compound & system & method & remark & E_vac − E_VBM [eV] \\
\hline
InGa2TeSe2 & isolated sheet & HSE06@PBE & doubtful & 5.63 \\
CoCrS2Br2 & isolated sheet, uniaxial strain of -2% parallel to the shortest primitive vector & DFT (LDA) & - & 5.74 \\
GeBiGaTe4 & isolated sheet & DFT-r2SCAN & doubtful & 4.83 \\
WMo2S6 & isolated sheet, +4.5% in-plane biaxial strain & WC & - & 5.65 \\